DFT results

Hf(NEtMe)4 adsorbed on hydroxylated bixbyite In2O3(111), with 3.4 bridging OH per nm² (coverage 0.56 per nm², reacted: HfC12H33N4 (with H from the surface, on O)) was studied in HSE06-D3//r²SCAN+rVV10 (remark: not checked against measurements; other products may be lower), where its ΔE_ads, reactive, from the gas phase (exothermic < 0) equals -2.30 eV.

Within rev-vdW-DF2//r²SCAN+rVV10, H₂O₂ adsorbed at the bare (101̄0) facet of GaN (coverage 1.01 per nm², reacted: split into O2H (on Ga) and H (on N), 1 O-H bond opened) (remark: not checked against measurements; other products may be lower) is found to have a ΔE_ads, reactive, from the gas phase (exothermic < 0) of -2.69 eV.

NF₃ on hydroxylated w-ZnO(0001) with 5.6 bridge-bonded OH per nm² (coverage 0.92 per nm², reacted: split into NO (with O from the surface, on O) and 3 × F (on Zn), 3 F-N bonds opened) was studied in RPBE-D3//r²SCAN+rVV10 (remark: not checked against measurements; the slab has an unscreened polarization field; other products may be lower), where its ΔE_ads, reactive, from the gas phase (exothermic < 0) equals -5.76 eV.

GaEt3 adsorbed on Ge(100)-(2×1), with one OH and one H on each dimer, and every OH on the same side of the row (coverage 0.78 per nm², reacted: split into GaC4H11O (with OH from the surface, on O) and C2H5 (on Ge), 1 Ga-C bond opened) was studied in r²SCAN+rVV10 (remark: not checked against measurements; other products may be lower), where its ΔE_ads, reactive, from the gas phase (exothermic < 0) equals -1.92 eV.

Within HSE06-D3//r²SCAN+rVV10, MoO2Cl2 adsorbed on hydroxylated tetragonal SrTiO3(001), SrO-ended, with 3.3 OH that bridge two Sr and 3.3 lattice OH per nm² (coverage 0.83 per nm², reacted: split into MoO2Cl (on O and Sr) and Cl (on Sr), 1 Mo-Cl bond opened) (remark: not checked against measurements; the real surface's reconstruction is left out; the surface is metastable, as it has a lower form; other products may be lower) is found to have a ΔE_ads, reactive, from the gas phase (exothermic < 0) of -3.55 eV.

Within r²SCAN+rVV10, TaF₅ on clean monoclinic HfO₂(1̄11) (coverage 0.76 per nm², reacted: split into TaF4 (on Hf and O) and F (on Hf), 1 Ta-F bond opened) (remark: not checked against measurements; counts from the monomer, though the vapour can be largely dimers; other products may be lower) is found to have a ΔE_ads, reactive, from the gas phase (exothermic < 0) of -4.12 eV.

H2O2 adsorbed on bare β-Si3N4(0001) (coverage 0.67 per nm², reacted: split into 2 × OH (on Si), 1 O-O bond opened) was studied in HSE06-D3//r²SCAN+rVV10 (remark: not checked against measurements; the surface is metastable, as it has a lower form; other products may be lower), where its ΔE_ads, reactive, from the gas phase (exothermic < 0) equals -6.31 eV.

Within RPBE-D3//r²SCAN+rVV10, Ti(OiPr)4 adsorbed on bare rutile TiO2(110) (coverage 0.65 per nm², reacted: split into TiC9H21O3 (on O and Ti) and C3H7O (on Ti), 1 Ti-O bond opened) (remark: not checked against measurements; depends on the slab's thickness; other products may be lower) is found to have a ΔE_ads, reactive, from the gas phase (exothermic < 0) of -2.82 eV.

Within rev-vdW-DF2, SiMe3Cl adsorbed on Pt(111), with a quarter layer of O in fcc hollows (2×2) (coverage 0.94 per nm², reacted: split into SiC3H9 (on O) and Cl (on Pt), 1 Si-Cl bond opened) (remark: not checked against measurements; other products may be lower) is found to have a ΔE_ads, reactive, from the gas phase (exothermic < 0) of -1.09 eV.